{"compound": "elpasolite Cs2NaScF6", "space_group": "Fm-3m", "method": "AFQMC on cohesion (with the RPA's size correction)", "AFQMC atomization energy per atom [eV atom⁻¹]": 4.79, "ratio of the correlation contribution to the total cohesive energy [%]": 27}